La₂TiBiO₆ (#146) by DFT-r2SCAN (remark: doubtful: it includes the strain energy of another functional's geometry) -> formation energy per atom -2.94 eV atom⁻¹
WTa3Se5Te3 (P3m1) by rVV10 -> formation energy per atom -0.45 eV atom⁻¹
Cs2AgScCl6 (P4/mmm) by PET-MAD-S 1.6 (machine-learned potential) -> formation energy per atom -2.05 eV atom⁻¹
Hf2Ag (I4/mmm) by AM05 -> formation energy per atom -0.13 eV atom⁻¹
ordered Sc₀.₅In₀.₂₅Al₀.₂₅N (#160) by DFT-PBE (remark: doubtful: it includes the strain energy of another functional's geometry) -> formation energy per atom -1.14 eV atom⁻¹
Ga₂AlN₃ (#119) by DFT (LDA) -> formation energy per atom -1.12 eV atom⁻¹
CdB₄Sn (#47) by DFT (LDA) (remark: doubtful: it includes the strain energy of another functional's geometry) -> formation energy per atom 0.58 eV atom⁻¹
Ag₃Co (#44) by MACE-MPA-0 (machine-learned potential) -> formation energy per atom 0.31 eV atom⁻¹
GaAlO₃ (#161) by MACE-MPA-0+D3(BJ) (machine-learned potential) -> formation energy per atom -2.67 eV atom⁻¹
CoNi₄Si₁₀ (#71) by DFT-PBEsol (remark: doubtful: it includes the strain energy of another functional's geometry) -> formation energy per atom -0.49 eV atom⁻¹
HfCSi₄N₈ (#6) by DFT-PBEsol -> formation energy per atom -0.72 eV atom⁻¹
Y2ScAlO6 (Fm-3m) by DFT-PBEsol (remark: doubtful: it includes the strain energy of another functional's geometry) -> formation energy per atom -3.27 eV atom⁻¹